DFT results

Pca2₁ ZrO$_{2}$ with 3.12% Sc on cation sites and 1.56% Cl on anion sites, fully relaxed, one Zr$_{31}$ScO$_{63}$Cl special quasirandom structure (SQS), single-domain, x_1 along the long axis and x_3 along P, with P referenced to fluorite by r2SCAN meta-GGA (remark: not checked against measurements) -> piezoelectric constant d33 -2.3 pm/V, piezoelectric constant d31 -4.5 pm/V, piezoelectric constant d32 -3.1 pm/V, piezoelectric constant d15 -4.5 pm/V, piezoelectric constant d24 8.5 pm/V, piezoelectric constant d33,f of a clamped film (along c) -4.42 pm/V
wurtzite AlN with Zn on 8.33% of the cation sites and Si on 8.33% of the cation sites, stress-free, one quasi-random Al40Zn4Si4N48 cell, single domain by HSE06 hybrid DFT (remark: the same calculation in r2SCAN+rVV10 missed its lab check) -> piezoelectric constant d33 5.0 pm/V, piezoelectric constant d31 -2.1 pm/V, piezoelectric constant d15 -2.7 pm/V, piezoelectric constant d33,f of a clamped film (along c) 3.76 pm/V
w-GaN:Sc with Sc at 33.3% of cation sites, located in every other (0001) cation plane, no external stress, supercell composition Ga$_{32}$Sc$_{16}$N$_{48}$, one polar domain by GGA-PBEsol (remark: the same calculation in r2SCAN+rVV10 missed its lab check) -> piezoelectric constant d33 8.4 pm/V, piezoelectric constant d31 -3.5 pm/V, piezoelectric constant d15 -4.8 pm/V, piezoelectric constant d33,f of a clamped film (along c) 5.13 pm/V
w-AlN with 8.33% B on the cation sublattice, ordered as complete columns parallel to c, no external stress, supercell composition Al$_{44}$B$_{4}$N$_{48}$, one polar domain by GGA-PBEsol (remark: the same calculation in r2SCAN+rVV10 missed its lab check) -> piezoelectric constant d33 5.9 pm/V, piezoelectric constant d31 -2.4 pm/V, piezoelectric constant d15 -2.4 pm/V, piezoelectric constant d33,f of a clamped film (along c) 4.41 pm/V
AlN (wurtzite), Yb content 16.7% of cation sites, stress-free, Al$_{40}$Yb$_{8}$N$_{48}$ SQS supercell, one configuration, monodomain by r2SCAN meta-GGA (remark: the same calculation in r2SCAN+rVV10 missed its lab check) -> piezoelectric constant d33 9.4 pm/V, piezoelectric constant d31 -3.9 pm/V, piezoelectric constant d15 -3.1 pm/V, piezoelectric constant d33,f of a clamped film (along c) 6.23 pm/V